Calculated properties

* Ga2AlP2As (space group P3m1): GW (G0W0@PBE) calculated bandgap 1.71 eV
* ordered Ti0.5Zr0.5S1.5Se0.5 (space group P3m1, No. 156): PBE+D3(BJ) calculated bandgap 0.00 eV
* Hg3Os4Si3 (space group C2/m, No. 12): revTPSS calculated bandgap 0.00 eV
* ordered KTa0.5Nb0.5O3 (space group R3m, No. 160), +1.5% biaxial strain in the (0001) plane: PBE0@PBE calculated bandgap 4.90 eV; vs measured: unstrained KTa0.5Nb0.5O3 (alloy): band gap = 3.6 eV
* SnTiBa2O6 (space group P4/mmm, No. 123): r2SCAN meta-GGA calculated bandgap 2.97 eV
* In2Ga3AlAs6 (space group P1): mBJ calculated bandgap 1.16 eV
* cubic perovskite HfCaO3 (space group Pm-3m, No. 221), at 2 GPa: rVV10 calculated bandgap 3.66 eV
* ZnCdPbO3 (space group P4mm): DFT-LDA calculated bandgap 0.00 eV